Crystal; Space group; System; Functional; Calculated E_g (direct) [eV]; Median photon energy hν for optical transitions [eV]
SrPbSn2O6; I-42m; +3% biaxial strain in the (100) plane; r²SCANh; 3.140; 8.344